ScCo2Si in Fm-3m by r2SCAN → energy of formation -0.53 eV per atom
Ca2Pd2O5 in Pnma, orthorhombic by r2SCAN → energy of formation -1.74 eV per atom
ferroelectric lithium metatantalate in R3c, rhombohedral by r2SCAN → energy of formation -2.95 eV per atom [experimental value: formation enthalpy -1419.2 kJ/mol (hexagonal, 298 K)]
Pd5Te4 in C2 by r2SCAN+rVV10 → energy of formation -0.32 eV per atom
Ba2Ge in P4/nmm, tetragonal by r2SCAN → energy of formation -0.57 eV per atom
Y9Sb7O24 in R3m, rhombohedral by r2SCAN → energy of formation -2.83 eV per atom
RbIn3 in P4/mmm by r2SCAN → energy of formation -0.12 eV per atom
HoMgPS in Pnma, orthorhombic, non-spin-polarized by r2SCAN+rVV10 → energy of formation -1.67 eV per atom